First-principles data

* cesium potassium iron fluoride (Cs3K2Fe2F9) (space group Imm2): a learned potential, on a structure that the potential relaxed and DFT didn't volume by a learned potential, on a structure that it relaxed and DFT didn't 18.40 Å³ per atom, formation energy by a learned potential, on a structure that it relaxed and DFT didn't -2.776 eV per atom, energy above rivals by a learned potential, on a structure that it relaxed and DFT didn't 57 meV per atom
* Li3GeVO5 (space group P21/m): a learned potential, on a structure that the potential relaxed and DFT didn't volume by a learned potential, on a structure that it relaxed and DFT didn't 8.57 Å³ per atom, formation energy by a learned potential, on a structure that it relaxed and DFT didn't -2.313 eV per atom, energy above rivals by a learned potential, on a structure that it relaxed and DFT didn't 87 meV per atom
* SrGeVO5 (space group Cc): a learned potential, on a structure that the potential relaxed and DFT didn't volume by a learned potential, on a structure that it relaxed and DFT didn't 12.50 Å³ per atom, formation energy by a learned potential, on a structure that it relaxed and DFT didn't -2.650 eV per atom, energy above rivals by a learned potential, on a structure that it relaxed and DFT didn't -12 meV per atom
* scandium arsenide (Sc7As9) (space group Fm-3m): a learned potential, on a structure that the potential relaxed and DFT didn't volume by a learned potential, on a structure that it relaxed and DFT didn't 20.26 Å³ per atom, formation energy by a learned potential, on a structure that it relaxed and DFT didn't -1.247 eV per atom, energy above rivals by a learned potential, on a structure that it relaxed and DFT didn't 89 meV per atom
* AlB3O6 (space group C2/c): a learned potential, on a structure that the potential relaxed and DFT didn't volume by a learned potential, on a structure that it relaxed and DFT didn't 9.07 Å³ per atom, formation energy by a learned potential, on a structure that it relaxed and DFT didn't -2.842 eV per atom, energy above rivals by a learned potential, on a structure that it relaxed and DFT didn't 62 meV per atom
* strontium cobalt oxide (Sr4CoO5) (space group Pmmn): a learned potential, on a structure that the potential relaxed and DFT didn't volume by a learned potential, on a structure that it relaxed and DFT didn't 15.68 Å³ per atom, formation energy by a learned potential, on a structure that it relaxed and DFT didn't -2.682 eV per atom, energy above rivals by a learned potential, on a structure that it relaxed and DFT didn't 28 meV per atom
* Sm5CuBi3 (space group Pnma): a learned potential, on a structure that the potential relaxed and DFT didn't volume by a learned potential, on a structure that it relaxed and DFT didn't 29.10 Å³ per atom, formation energy by a learned potential, on a structure that it relaxed and DFT didn't -0.788 eV per atom, energy above rivals by a learned potential, on a structure that it relaxed and DFT didn't 62 meV per atom
* lithium manganese fluoride (LiMnF3) (space group R3): a learned potential, on a structure that the potential relaxed and DFT didn't volume by a learned potential, on a structure that it relaxed and DFT didn't 12.53 Å³ per atom, formation energy by a learned potential, on a structure that it relaxed and DFT didn't -3.005 eV per atom, energy above rivals by a learned potential, on a structure that it relaxed and DFT didn't 77 meV per atom
* copper zinc sulfide (CuZnS2) (space group R3m): a learned potential, on a structure that the potential relaxed and DFT didn't volume by a learned potential, on a structure that it relaxed and DFT didn't 18.29 Å³ per atom, formation energy by a learned potential, on a structure that it relaxed and DFT didn't -0.522 eV per atom, energy above rivals by a learned potential, on a structure that it relaxed and DFT didn't 120 meV per atom
* nickel chromium oxide (Ni2CrO5) (space group I41/amd): a learned potential, on a structure that the potential relaxed and DFT didn't volume by a learned potential, on a structure that it relaxed and DFT didn't 11.41 Å³ per atom, formation energy by a learned potential, on a structure that it relaxed and DFT didn't -1.387 eV per atom, energy above rivals by a learned potential, on a structure that it relaxed and DFT didn't 82 meV per atom
* lithium manganese oxide (Li3Mn4O8) (space group Cm): a learned potential, on a structure that the potential relaxed and DFT didn't volume by a learned potential, on a structure that it relaxed and DFT didn't 9.84 Å³ per atom, formation energy by a learned potential, on a structure that it relaxed and DFT didn't -2.082 eV per atom, energy above rivals by a learned potential, on a structure that it relaxed and DFT didn't 80 meV per atom
* niobium boride (NbB3) (space group R-3m): a learned potential, on a structure that the potential relaxed and DFT didn't volume by a learned potential, on a structure that it relaxed and DFT didn't 8.82 Å³ per atom, formation energy by a learned potential, on a structure that it relaxed and DFT didn't -0.440 eV per atom, energy above rivals by a learned potential, on a structure that it relaxed and DFT didn't 134 meV per atom